Simulation summary

[r2SCAN+rVV10] clean Si(001)-2×1, with its top layer of As, neutral Al atom on Si's site, 2.36 nm² cell (remark: this method missed its lab check): energy of the atom in the second layer relative to the ninth layer = -0.73 eV, segregation energy from layer 9 to layer 3 (between dimer rows), negative if favorable = -0.35 eV, E(layer 4, between dimer rows) − E(layer 9) = -0.18 eV, fourth-layer segregation energy under a dimer row, referenced to the ninth layer, negative if favourable = 0.20 eV, ΔE(9→6), negative when favorable = -0.02 eV
[r2SCAN+rVV10] clean Si(001)-2×1, with its top layer of Sb, neutral N atom on Si's site, 2.36 nm² cell (remark: this method missed its lab check; includes a rearrangement of the surface): energy of the atom in the second layer relative to the ninth layer = -0.51 eV, segregation energy from layer 9 to layer 3 (between dimer rows), negative if favorable = 0.14 eV, segregation energy from layer 9 to layer 3 (beneath a dimer row), negative if favorable = -0.49 eV, E(layer 4, between dimer rows) − E(layer 9) = 0.06 eV, fourth-layer segregation energy under a dimer row, referenced to the ninth layer, negative if favourable = -0.27 eV, ΔE(9→6), negative when favorable = 0.00 eV